Computed values

According to MACE-MPA-0 (machine-learned potential), a neutral interstitial oxygen atom (O_{i}) in trigonal Te in P3_121, No. 152 (27-atom cell, from the pure elements) (remark: doubtful: it relaxed to a cell whose proportions differ from the given one's by over 8%) has a defect formation energy of -0.55 eV.
At the PET-MAD-S 1.6 (machine-learned potential) level, a neutral tin vacancy (V_{Sn}) in SnAlZr6 in Pm-3, No. 200 (32-atom cell, from the pure elements) shows a defect formation energy of 4.01 eV.
At the r²SCAN level, a neutral Ta vacancy (next to 6 Si, 2 Ta and 4 W) in Ta2WTiSi4 in Pmm2 (32-atom cell, from the pure elements) shows a defect formation energy of 2.20 eV.
At the MACE-MPA-0 (machine-learned potential) level, a neutral oxygen vacancy (V_{O}) (site 1 of 5) in ordered Mg0.125Zn0.875O in Amm2, No. 38 (32-atom cell, from the pure elements) shows a defect formation energy of 4.29 eV.
At the GGA-PBE level, a neutral germanium vacancy (V_{Ge}) in full-Heusler Co2MnGe (32-atom cell, from the pure elements) shows a defect formation energy of 3.36 eV.
At the SCAN level, neutral antisite aluminum on the tantalum sublattice (Al_{Ta}) in Al6TaTi in P4/mmm, No. 123 (32-atom cell, from the pure elements) (remark: doubtful: it includes the strain energy of another functional's geometry) shows a defect formation energy of 1.85 eV.
At the vdW-DF-cx level, a neutral sulfur vacancy (V_{S}) in ordered GeS0.5Te0.5 in Pm, No. 6 (32-atom cell, from the pure elements) (remark: doubtful: it includes the strain energy of another functional's geometry) shows a defect formation energy of 2.08 eV.
According to PBE+D3(BJ), a neutral Mo-on-W antisite (site 1 of 2) in W2MoS4Se2 in P3m1 (36-atom cell, from the pure elements) has a defect formation energy of -0.29 eV.
At the r²SCAN level, a neutral hydrogen vacancy (V_{H}) in tetragonal HfH2 (24-atom cell, H-rich) shows a defect formation energy of 0.63 eV.
At the GGA-PBEsol level, a neutral interstitial hydrogen atom (H_{i}) in ilmenite-type NbLiO3 in R-3, No. 148 (40-atom cell, from the pure elements) shows a defect formation energy of 1.03 eV.
At the r²SCAN level, neutral interstitial germanium (Ge_{i}) in ordered PdNiGe0.5Si1.5 in Pm, No. 6 (32-atom cell, from the pure elements) shows a defect formation energy of 3.01 eV.
At the r²SCAN level, a neutral germanium vacancy (V_{Ge}) (site 1 of 2) in YLaGeO5 in Pc, No. 7 (32-atom cell, from the pure elements) shows a defect formation energy of 9.64 eV.
At the GGA-PBEsol level, a neutral titanium vacancy (V_{Ti}) in Co4TiSc in F-43m, No. 216 (24-atom cell, from the pure elements) (remark: doubtful: it includes the strain energy of another functional's geometry) shows a defect formation energy of 2.58 eV.
At the LDA level, a neutral molybdenum vacancy (V_{Mo}) (site 2 of 2) in RuMo2N3 in Cc, No. 9 (36-atom cell, from the pure elements) (remark: doubtful: it includes the strain energy of another functional's geometry) shows a defect formation energy of 1.70 eV.
According to GGA-PBE, a neutral germanium vacancy (V_{Ge}) (next to 3 Ge and 1 Si) in Ge3Si2C in P3m1, No. 156 (24-atom cell, from the pure elements) has a defect formation energy of 1.46 eV.
At the SevenNet-0 (machine-learned potential) level, a neutral sodium vacancy (V_{Na}) in MnLi2Na4Cl8 in I4/mmm, No. 139 (30-atom cell, from the pure elements) shows a defect formation energy of 2.93 eV.
According to r²SCAN, a neutral Mg vacancy in wurtzite MgTe in P63mc (36-atom cell, Te-rich) has a defect formation energy of 2.35 eV.
According to PBEsol+D3(BJ), a neutral aluminum vacancy (V_{Al}) (site 3 of 3) in Al2InP3 in Pmm2, No. 25 (24-atom cell, from the pure elements) (remark: doubtful: it includes the strain energy of another functional's geometry) has a defect formation energy of 4.80 eV.
At the LDA level, neutral antisite germanium on the silicon sublattice (Ge_{Si}) (site 4 of 4) in Ge2Si in P3m1, No. 156 (48-atom cell, Ge-rich) (remark: doubtful: it includes the strain energy of another functional's geometry) shows a defect formation energy of 0.09 eV.
At the BLYP level, a neutral gallium vacancy (V_{Ga}) (next to 1 As and 3 Sb) in GaIn2SbAs2 in P3m1, No. 156 (48-atom cell, from the pure elements) (remark: doubtful: it includes the strain energy of another functional's geometry) shows a defect formation energy of 1.64 eV.
According to WC, a neutral palladium vacancy (V_{Pd}) in PdPtSi in I-4m2, No. 119 (24-atom cell, from the pure elements) (remark: doubtful: it includes the strain energy of another functional's geometry) has a defect formation energy of 1.70 eV.
According to r2SCAN+rVV10, a neutral interstitial oxygen atom (O_{i}) in ordered Al0.25In0.75N in P-43m, No. 215 (32-atom cell, from the pure elements) has a defect formation energy of 0.46 eV.
At the GGA-PBEsol level, a neutral nitrogen vacancy (V_{N}) in MoN in P6_3/mmc, No. 194 (32-atom cell, N-rich) shows a defect formation energy of 1.70 eV.
At the PET-OMat-S (machine-learned potential) level, a neutral Cl-on-As antisite in Ca2AsCl in P3m1 (under +1.5% of biaxial strain in the (0001) plane (on the ordered crystal's own axes), 36-atom cell, from the pure elements) shows a defect formation energy of -0.22 eV.